Simulation summary

ωB97M-V//ωB97X-D3(BJ) gives gaseous Ge(SiH3)4 (name: tetrakis(silyl)germane) a vertical IP of 9.52 eV.
r²SCAN predicts that B trapped at a vacancy in W [Im-3m] (vacancies in equilibrium, under 1 bar each of B2H6 and H2, if no compound forms) (remark: not checked against measurements) has a log10 of the boron solubility (atoms per host atom) at 100 °C of -31.4, a log10 of the boron solubility (atoms per host atom) at 400 °C of -14.5 and a log10 of the boron solubility (atoms per host atom) at 800 °C of -6.5.
r²SCAN predicts that an In atom (bonded to 4 O and 1 H; to 5 O without the defect; 1.91 Å from the defect) at an O vacancy holding one H (charge +1; as H on metal; the missing O was bonded to 1 In and 3 Zn; nearest metals In at 2.0 Å, Zn at 2.1 Å, Zn at 2.2 Å, Zn at 2.7 Å and Zn at 3.2 Å) in amorphous In-Ga-Zn oxide (In:Ga:Zn = 3:1:1) (remark: such values missed their lab check, which had only other elements; a learned potential made the glass) has a quadrupole coupling constant C_Q of ¹¹⁵In of 83 MHz and a quadrupolar asymmetry of 0.25.
r²SCAN gives a Zn atom (neighbours O at 1.88, 1.88 and 1.94 Å; nearest metal Zn at 2.78 Å; 2.52 Å from the defect) at an O vacancy (charge +2; the missing O was bonded to 4 Zn; nearest metals Zn at 2.1 Å, Zn at 2.5 Å, Zn at 2.6 Å, Zn at 2.7 Å and Zn at 3.7 Å) in In-Zn-O in the amorphous phase (In:Zn at. ratio 1:5) (remark: not checked against measurements; a learned potential made the glass; includes a lasting rearrangement of the glass; without the cell's charged background, about 0.2 eV higher per unit of positive charge; with the core hole its sign may differ) an initial-state Zn 1s core-level shift (CLS) from the mean Zn binding energy in the defect-free film of 0.96 eV and a Zn 1s binding energy shift without final-state effects, relative to the same atom in the absence of the defect of 0.89 eV.